## 4H-SiC, titanium–vacancy defect pair (TiSi–VC), 4H polytype, charge -2, on the C site with 4 Si at 1.88 to 1.90 Å and the Si site with 4 C at 1.88 to 1.89 Å, atom: C with 3 Si at 1.85 to 1.86 Å and 1 Ti at 2.19 Å, 2.2 Å from the defect
HSE06 ΔSCF on r2SCAN geometries results
remark: such values missed their lab check
C 1s binding energy shift with respect to the corresponding site in the pristine bulk: -1.40 eV
C 1s BE shift referenced to the mean over C sites in the pristine host: -1.38 eV

## TaN(001)/a-HfO2/TaN(001) stack with 4.8 extra O atoms per nm², Ta atom (bonded to 1 H at 1.75 Å and 5 N at 2.13 to 2.34 Å; bonded to the added H; 4.5 Å into the electrode from the electrode's other outer plane) at interstitial H (3.2 Å into the electrode from the electrode's outer plane) in a stack
LAK ΔSCF on r2SCAN geometries results
remark: atoms' shifts narrowly missed their lab check; one small model of the interface; the stack has a lower, rebuilt form
Ta 4f chemical shift with respect to TaF5 vapour (solid's binding energy from the Fermi level, vapour's from the vacuum level): -11.88 eV
Ta 4f core-level shift relative to the mean binding energy inside the defect-free electrode: -0.10 eV